{"formula": "LaZnCd", "sg": "P6₃/mmc", "xc": "rSCAN", "remark": "doubtful: it includes the strain energy of another functional's geometry", "energy of mixing from LaCd2 and LaZn2 in the P6/mmm structure [meV/atom]": 25.67}
{"formula": "La₂ZnCd₃", "sg": "P6̄m2", "xc": "LDA+SOC", "remark": "doubtful: it includes the strain energy of another functional's geometry", "energy of mixing from LaCd2 and LaZn2 in the P6/mmm structure [meV/atom]": 21.41}